According to DFT-r2SCAN, Sr<sub>2</sub>FeN<sub>2</sub> (P-1) has a hole effective mass at 5° from the b axis of 1.7 mₑ, an effective hole mass along a direction 17° from the a axis of 6.2 mₑ and an effective hole mass along a direction tilted 2° from the normal to the a–b plane of 30 mₑ.

At the r2SCAN+rVV10 level, anti-CdCl2-type cesium oxide shows a m* of holes parallel to the (001) plane of 3.0 mₑ and a hole effective mass along the c axis of 2.9 mₑ.

According to DFT-r2SCAN, Rb<sub>3</sub>LiTi<sub>7</sub>O<sub>16</sub> (P1) has a hole mass along an axis tilted 5° from [1−10] of 0.68 mₑ and a hole mass along an axis tilted 5° from [110] of 1.0 mₑ.

At the r2SCAN+rVV10 level, Sr<sub>3</sub>Sb<sub>2</sub>Te<sub>2</sub>S<sub>4</sub> (R-3m) shows a m* of holes parallel to the (001) plane of 1.7 mₑ and a hole effective mass along the c axis of 5.1 mₑ.

According to DFT-r2SCAN, Ba<sub>3</sub>Ga<sub>2</sub>(HPO<sub>3</sub>)<sub>6</sub> (R-3) has a m* of holes parallel to the (001) plane of 4.8 mₑ and a hole effective mass along the c axis of 4.7 mₑ.

At the DFT-r2SCAN level, RaC2O4·H2O (C2/m) shows a m<sub>h</sub>* (∥ b) of 1.5 mₑ, a hole effective mass at 10° from the c axis of 6.3 mₑ and a hole effective mass at 10 degrees from the direction perpendicular to the bc plane of 45 mₑ.

According to DFT-r2SCAN, KGaGe (P-6m2) has a m* of holes parallel to the (001) plane of 0.24 mₑ and a hole effective mass along the c axis of 3.0 mₑ.

According to r2SCAN+rVV10, BiPaS<sub>4</sub> (C2/m) has a hole effective mass at 15° from the c axis of 0.44 mₑ, a m<sub>h</sub>* (∥ b) of 0.70 mₑ and a hole effective mass at 15 degrees from the direction perpendicular to the bc plane of 2.0 mₑ.

At the DFT-r2SCAN level, rhombohedral indium oxide shows a m* of holes parallel to the (001) plane of 3.9 mₑ and a hole effective mass along the c axis of 2.7 mₑ.

At the DFT-r2SCAN level, AlVMoO<sub>7</sub> (Pnma) shows a m<sub>h</sub>* (∥ b) of 2.3 mₑ, a hole effective mass along the c axis of 5.9 mₑ and a hole effective mass along the a axis of 15 mₑ.

According to r2SCAN+rVV10, CsBaPS<sub>4</sub> (Pnma) has a m<sub>h</sub>* (∥ b) of 0.63 mₑ, a hole effective mass along the a axis of 1.7 mₑ and a hole effective mass along the c axis of 17 mₑ.

At the r2SCAN+rVV10 level, NdSm<sub>3</sub>S<sub>6</sub> (P2<sub>1</sub>/m) shows a hole mass along an axis tilted 2° from [10−1] of 0.36 mₑ, a m<sub>h</sub>* (∥ b) of 1.4 mₑ and a hole mass along an axis tilted 4° from [101] of 2.0 mₑ.

According to r2SCAN+rVV10, Rb5H3Cl2 (C2/m) has a m<sub>h</sub>* (∥ b) of 3.3 mₑ, a hole effective mass at 2 degrees from the direction perpendicular to the bc plane of 6.8 mₑ and a hole effective mass at 2° from the c axis of 22 mₑ.

According to r2SCAN+U, AgCoRuF6 (P-31c) has a m* of holes parallel to the (001) plane of 16 mₑ.

According to r2SCAN+U, Li<sub>2</sub>FeV(PO<sub>4</sub>)<sub>2</sub> (P2<sub>1</sub>/m) has a m<sub>h</sub>* (∥ b) of 9.5 mₑ.

At the r2SCAN+rVV10 level, ordered KI<sub>0.5</sub>Cl<sub>0.5</sub> (R-3m) shows a m* of holes parallel to the (001) plane of 1.8 mₑ.

At the DFT-r2SCAN level, Ra<sub>3</sub>SeO<sub>6</sub> (R-3) shows a m* of holes parallel to the (001) plane of 8.3 mₑ and a hole effective mass along the c axis of 6.7 mₑ.

According to r2SCAN+rVV10, Rb2NbSe3 (P-1) has an effective hole mass along a direction 4° from the a axis of 2.6 mₑ, a hole mass along an axis tilted 20° from [01−1] of 9.1 mₑ and a hole mass along an axis tilted 11° from [1−1−1] of 19 mₑ.

At the DFT-r2SCAN level, Zr(AsO<sub>4</sub>)F (C2/m) shows an effective hole mass along a direction tilted 2° from the normal to the a–b plane of 3.3 mₑ, an effective hole mass along a direction 2° from the a axis of 12 mₑ and a m<sub>h</sub>* (∥ b) of 22 mₑ.

According to r2SCAN+rVV10, Ba<sub>3</sub>LaInSe<sub>6</sub> (R-3c) has a m* of holes parallel to the (001) plane of 1.5 mₑ and a hole effective mass along the c axis of 2.5 mₑ.

At the r2SCAN+rVV10 level, RbNaZnS<sub>2</sub> (C2/c) shows a hole effective mass along the a axis of 1.5 mₑ, a m<sub>h</sub>* (∥ b) of 1.6 mₑ and a hole effective mass m<sub>h</sub>* normal to the (001) plane of 2.9 mₑ.

At the r2SCAN+rVV10 level, ordered Ba<sub>0.25</sub>Ca<sub>0.75</sub>Se (P4/mmm) shows a m* of holes parallel to the (001) plane of 0.47 mₑ and a hole effective mass along the c axis of 2.2 mₑ.

At the r2SCAN+U+rVV10 level, CuFeI2Br2 (P1) shows a hole mass along an axis tilted 23° from [111] of 3.1 mₑ, a hole mass along an axis tilted 19° from [1−10] of 4.8 mₑ and a hole mass along an axis tilted 9° from [11−1] of 6.5 mₑ.

At the DFT-r2SCAN level, Sb<sub>3</sub>O<sub>4</sub>F (P2/c) shows a hole effective mass at 12° from the c axis of 1.4 mₑ, a m<sub>h</sub>* (∥ b) of 5.8 mₑ and a hole effective mass at 12 degrees from the direction perpendicular to the bc plane of 7.3 mₑ.